Computed values

Crystal & Space group & System & Functional & Remark & Result \\
\hline
Ru2WSi & P4/mmm & - & HSEsol+SOC & - & calculated band gap 0.0 eV \\
Sn5BaTe6 & C2/m & - & r2SCAN+SOC & doubtful: it includes the strain energy of another functional's geometry & formation energy per atom -0.5 eV atom⁻¹ \\
(100)-oriented TaBa2S2Se2 surface & I4/mmm & 7.2 Å film & DFT (r2SCAN) & - & E_vac − EF 3.1 eV \\
(100)-oriented MoW2Nb8 surface & C2/m & 11.5 Å film & DFT-PBEsol & - & surface energy γ 3.2 J/m2 \\
(10-10)-oriented NiCo5 surface & P-62m & 11.1 Å film & r2SCAN+rVV10 & - & surface energy γ 2.9 J/m2 \\
Y2BaO2 & I4/mmm & - & SevenNet-0 (machine-learned potential) & doubtful: it relaxed to a cell whose proportions differ from the given one's by over 8% & bulk modulus K 41 GPa \\
(010)-oriented disodium cyanamide surface & C2/m & 19.8 Å film & HISS & - & calculated band gap 4.4 eV \\
HgCd3Se2Te2 & Cmm2 & sulfur atom occupying a tellurium lattice site (S(Te)), 1 in 8 & PBEsol+D3 & doubtful: it includes the strain energy of another functional's geometry & energy of substitution -0.6 eV \\
LaPd8In2 & P-1 & - & DFT (r2SCAN) & - & formation energy per atom -0.6 eV atom⁻¹ \\
(100)-oriented BiZrY surface & I4/mmm & 8.5 Å film & hybrid DFT (HSE06) & - & calculated band gap 0.0 eV \\
(110)-oriented GaCoRuV surface & F-43m & 4.1 Å film & DFT (r2SCAN) & doubtful & density of electronic states g(E) within roughly 0.2 eV on either side of the Fermi level 0.650 states/eV per atom; spin polarization P close to the Fermi level -37.81 %; largest atomic spin magnetic moment 1.326 μ_B \\
NiCoMo2 & I4/mmm & neutral cobalt vacancy (V(Co)), 32-atom cell, from the pure elements & MACE-MPA-0 (machine-learned potential) & - & E_form 2.0 eV \\